* rutile SnO$_{2}$, lithium substitutional on tin, q = -3: r²SCAN Li displacement from the ideal lattice site 0.00 angstrom
* 4H-SiC in P63mc, Li on C's site, 4H polytype, quasi-cubic (k) C site, charge +3, Li relaxed off the site, like an interstitial beside a vacancy: r²SCAN Li displacement from the ideal lattice site 1.70 angstrom